Calculated properties

We ran PBEsol on HSE06 geometries on interstitial Y in diamond cubic Si (space group Fd-3m) (charge +2, spin 1/2, about C3v symmetry, nucleus: Si with 4 Si at 2.33 to 2.54 Å and 1 Y at 2.87 Å, 2.87 Å from the atom with the most spin, mean of 3 alike) (remark: the isotropic part lacks core polarization) and found that its Fermi-contact hyperfine coupling a for silicon-29 is -4.11 MHz and its silicon-29 dipolar hyperfine coupling constant (A∥ − A<sub>iso</sub>)/2 is -6.56 MHz.
When the Ti<sub>Si</sub> defect in β-Si<sub>3</sub>N<sub>4</sub> (charge -1, spin 1/2, about Cs symmetry, nucleus: Si with 4 N at 1.67 to 1.74 Å, 2.99 Å from the atom with the most spin, mean of 2 alike) is calculated with DD-PBE0 on HSE06 geometries (remark: the isotropic part lacks core polarization), the Fermi-contact hyperfine coupling a for silicon-29 is -30.8 MHz and the silicon-29 dipolar hyperfine coupling constant (A∥ − A<sub>iso</sub>)/2 is -1.74 MHz.
When the V<sub>C</sub>–V<sub>Si</sub> pair in 4H-SiC (space group P6<sub>3</sub>mc, #186) (4H polytype, charge -1, spin 1/2, on the quasi-cubic site of C and the quasi-cubic site of Si, about Cs symmetry, nucleus: Si with 4 C at 1.84 to 1.90 Å, 1.84 Å from the atom with the most spin) is calculated with r²SCAN on HSE06 geometries (remark: the isotropic part lacks core polarization), the Fermi-contact hyperfine coupling a for silicon-29 is 27.9 MHz and the silicon-29 dipolar hyperfine coupling constant (A∥ − A<sub>iso</sub>)/2 is 0.81 MHz.
We ran PBEsol on HSE06 geometries on the P<sub>Si</sub>–H<sub>i</sub> pair in sinoite (Si<sub>2</sub>N<sub>2</sub>O) (charge +1, spin 1/2, about C1 symmetry, nucleus: Si with 1 O at 1.62 Å and 3 N at 1.72 to 1.74 Å, 2.82 Å from the atom with the most spin) (remark: this charge is never the stable one; the isotropic part lacks core polarization) and found that its Fermi-contact hyperfine coupling a for silicon-29 is -1.35 MHz and its silicon-29 dipolar hyperfine coupling constant (A∥ − A<sub>iso</sub>)/2 is -0.58 MHz.